* isolated rhodium adatom on a two-layer pseudomorphic rhodium film on the (111) surface of iridium: RPBE (remark: not checked against measurements; functionals disagree on its spin; the added element's arrangement is assumed) adatom migration barrier for hopping in the most favourable direction 0.209 eV
* a single Co adatom on Ru(0001): RPBE (remark: the same calculation in r2SCAN+rVV10 missed its lab check on barriers) adatom migration barrier for hopping in the most favourable direction 0.250 eV
* single Ru adatom on one layer of pseudomorphic Ag on Mo(110): r²SCAN+rVV10 (remark: not checked against measurements; the clean slab's structure differs between functionals; the added element's arrangement is assumed) adatom migration barrier for hopping in the most favourable direction 0.296 eV, adatom–substrate atom exchange barrier 0.846 eV
* single Ru adatom on Cu(111) with both in-plane lattice constants reduced by 3%: r²SCAN+rVV10 (remark: not checked against measurements) adatom migration barrier for hopping in the most favourable direction 0.013 eV
* isolated Rh atom adsorbed on the clean α-Al$_{2}$O$_{3}$(0001) surface: rev-vdW-DF2 (remark: the same calculation in r2SCAN+rVV10 missed its lab check on barriers) adatom migration barrier for hopping in the most favourable direction 0.425 eV
* lone titanium adatom on the graphene surface: rev-vdW-DF2 (remark: the same calculation in r2SCAN+rVV10 missed its lab check on barriers) adatom migration barrier for hopping in the most favourable direction 0.485 eV
* single Ag adatom on Ag(111) with 3% in-plane biaxial tension: r²SCAN+rVV10 (remark: not checked against measurements) adatom migration barrier for hopping in the most favourable direction 0.067 eV
* individual Rh ad-atom on Rh(111) whose topmost layer has one in four atoms replaced by Ge: r²SCAN+rVV10 (remark: not checked against measurements; the slab's magnetism may be an artefact; the added element's arrangement is assumed) adatom migration barrier for hopping in the most favourable direction 0.616 eV, adatom–substrate atom exchange barrier 1.039 eV
* Pd/W(110) (single adatom): r²SCAN+rVV10 (remark: this method missed its lab check on barriers) adatom migration barrier for hopping in the most favourable direction 0.514 eV
* Cu/TiN(111) (single adatom, 1 ML NH adsorbed at next-layer N sites): RPBE (remark: the same calculation in r2SCAN+rVV10 missed its lab check on barriers; an idealized termination) adatom migration barrier for hopping in the most favourable direction 0.540 eV
* Cl/Co(0001) (single adatom): r²SCAN+rVV10 (remark: this method missed its lab check on barriers) adatom migration barrier for hopping in the most favourable direction 0.212 eV
* a single Al adatom on bare cubic TaN(100), distorted: RPBE (remark: the same calculation in r2SCAN+rVV10 missed its lab check on barriers; a soft, vacancy-free slab, unlike the real crystal) adatom migration barrier for hopping in the most favourable direction 0.672 eV, activation energy for adatom hopping in the second easiest direction 0.718 eV